{"compound": "gas-phase dissociative ionization e⁻ + SiH2Et → SiH2 + C2H5⁺ + 2 e⁻", "method": "PBE0-D3(BJ)//ωB97X-D3(BJ)", "remark": "not checked against measurements", "thermochemical threshold energy at 0 K [eV]": 10.89}
{"compound": "the gas-phase dissociative ionization e⁻ + TaCl4(OEt) → TaCl4 + OEt⁺ (rearranged) + 2 e⁻", "method": "ωB97M-V//ωB97X-D3(BJ)", "remark": "not checked against measurements", "thermochemical threshold energy at 0 K [eV]": 10.25}
{"compound": "gas-phase dissociative ionization e⁻ + Ru(EtCp)2 → Ru(EtCp)⁺ + EtCp + 2 e⁻", "method": "ωB97M-V//ωB97X-D3(BJ)", "remark": "not checked against measurements", "thermochemical threshold energy at 0 K [eV]": 11.43}
{"compound": "electron-impact fragmentation of TiOBr gas into the cation TiBr⁺ and the atomic anion O⁻", "method": "ωB97M-V//ωB97X-D3(BJ)", "remark": "not checked against measurements; unsure, as CCSD(T) disagrees", "thermochemical threshold energy at 0 K [eV]": 12.34}